| Crystal | Space group | Case | Method | Remark | Result | measured |
|---|---|---|---|---|---|---|
| LaLuCo2Si2 | Imma | -1.2% uniaxial strain along [100] | PET-OMat-S (machine-learned potential) | doubtful: it relaxed to a cell whose proportions differ from the given one's by over 8% | volume per atom 18 Å3/atom | - |
| Ag2HfWO6 | R-3 | - | PET-OMAD-S (machine-learned potential) | - | incompressibility 182 GPa | - |
| FeRhPt4 | Amm2 | - | WC | - | magnetic moment per atom 0.8 μ_B/atom | - |
| Zr4Si4Se3S | I4mm, No. 107 | - | PET-OMAD-S (machine-learned potential) | - | incompressibility 113 GPa | - |
| Sr2TiGaN | P4/mmm, No. 123 | - | PBEsol | - | enthalpy of formation -0.5 eV per atom | - |
| PbHg3S4 | I-42m | - | HSE06 | without LO-TO splitting | maximum zone-center phonon frequency (no LO-TO splitting) 275 cm⁻¹ | - |
| ScGeTe3 | P-31m, No. 162 | - | PET-OMat-S+D3(BJ) (machine-learned potential) | - | enthalpy of formation -0.7 eV per atom | - |
| CdAl2GeN4 | I-42m, No. 121 | - | N12 | - | orientationally averaged effective hole mass (harmonic average) 2.162 m0; shear modulus (VRH average) 97.19 GPa; Hill Young's modulus EH 248.3 GPa; stiffness matrix element C11 277.5 GPa; stiffness matrix element C12 140.4 GPa | - |
| LiRhTe2 | P-3m1, No. 164 | - | PBEsol+DMFT | - | largest long-lived d-shell local moment in the paramagnetic state 0.050 μ_B; maximum equal-time d-shell moment 1.134 μ_B; quasiparticle mass enhancement 1.051 | - |
| silver aluminium selenide (AgAlSe2) | P-4m2, No. 115 | +1.2% (001) biaxial strain | r2SCAN | - | unit-cell edge length a 3.985 Å; unit-cell parameter c 6.238 Å; calculated density 4.907 g/cm³; nearest-neighbor distance averaged over all atoms 2.478 Å; distance from aluminum to the closest atom in its first coordination shell 2.421 Å; longest Al–X distance (X = first-shell neighbor) 2.421 Å | unstrained AgAlSe2 (chalcopyrite, I-42d): density 5.07 g/cm³ (X-ray) |
| Ge2SnS2Te | Cm | - | HSE06 | - | volume per atom 25 Å3/atom | - |
| La2Ir2Cu | Immm, No. 71 | - | r2SCAN | - | total EPC strength λ 0.705; electron mean free path (EMFP) at 300 K 3.991 nm | - |
| Pb4HgSe3Te2 | R3m | - | r2SCAN | without LO-TO splitting | maximum zone-center phonon frequency (no LO-TO splitting) 139 cm⁻¹ | - |
| SrNi2Ge2 | I4/mmm, No. 139 | - | r2SCAN | - | resistivity ρ at 300 K 43 micro-ohm cm | - |
| Ta4FeCo | I422, No. 97 | +1.5% shear deformation between [110] and [001] | PBEsol | - | average DOS within approximately ±0.2 eV of the Fermi level 1.004 states/eV per atom; strain energy per atom 0.701 meV atom⁻¹; shear stress component 0.997 GPa | - |
| rubidium tetrachlorozincate (Rb2ZnCl4) | I4/mmm, No. 139 | - | v2-sregTM | - | orientationally averaged effective hole mass (harmonic average) 0.930 m0 | - |
| Ca2Rh3As | R-3m | -0.5% biaxial strain in the (0001) plane | HSE12s | - | volume per atom 17 Å3/atom | - |
| YNaSTe | R3m, No. 160 | using the YInSTe cell parameters | PBEsol | - | min. optical phonon freq. at Γ (imag. as negative) 68.37 cm⁻¹ | - |
| RbAgMgCl4 | I4mm, No. 107 | using the RbKMgCl4 cell parameters | DD-r2SCANH | - | calculated VBM–CBM gap 6.1 eV | - |
| tetrataenite (NiFe) | - | +1% (110) biaxial strain | r2SCAN | - | magnetic moment per atom 1.8 μ_B/atom | unstrained Fe0.5Ni0.5 (alloy, Fm-3m): saturation moment per atom 1.56 μB (single crystal, 300 K, disordered, volume magnetization) |
| Cd5PbS4Se2 | P3m1, No. 156 | - | PET-OMAD-S+D3(BJ) (machine-learned potential) | - | volume per atom 26 Å3/atom | - |
| Ca3Te2Se | Immm, No. 71 | - | PBEsol | - | orientationally averaged effective hole mass (harmonic average) 0.328 m0; shear modulus (VRH average) 27.97 GPa; Hill Young's modulus EH 69.15 GPa; Poisson's ratio (Voigt–Reuss–Hill average) 0.236; longitudinal sound velocity vl (polycrystalline) 4.333 km s⁻¹ | - |
| barium digermanide (BaGe2) | R-3m, No. 166 | - | optPBE-vdW | - | average DOS within approximately ±0.2 eV of the Fermi level 0.183 states/eV per atom; ⟨vF⟩ 4.059 10⁵ m/s | - |
| ordered HgSe0.2Te0.8 | Imm2, No. 44 | - | PBEsol | - | volume per atom 33 Å3/atom | - |